First-principles data

formula & symmetry & method & result \\
\hline
Y2Pd2Cu3 & C2/m & r2SCAN meta-GGA & interband ε2 (3 eV) 10; interband ε2 (5 eV) 6.3 \\
NH4VO2(SO4)·3H2O & P21 & r2SCAN+rVV10 & distance to the next valence band 0.00 eV \\
ThFe4P12 & Im-3 & r2SCAN meta-GGA & electrons per atom (filled shells, Th 6d) 2.7; band centre from the valence band top (filled shells, Th 6d) -5.35 eV; electrons per atom (filled shells, Th 5f) 0.9; band centre from the valence band top (filled shells, Th 5f) -2.32 eV; electrons per atom (filled shells, Fe 3d) 7.1; band centre from the valence band top (filled shells, Fe 3d) -1.92 eV \\
Ba2LuCrO6 & Fm-3m & r2SCAN+U & mean Bader charge (Ba) 1.58 e; mean Bader charge (Lu) 2.16 e; mean Bader charge (Cr) 2.22 e; mean Bader charge (O) -1.25 e \\